DFT results

Ta2HfC3 in Immm, orthorhombic, -1.5% biaxial strain in the (001) plane / LDA / cell volume per atom 10.8 Å³/atom
Ta2CdZnO7 in Imma, orthorhombic / PBEsol / cell volume per atom 12.3 Å³/atom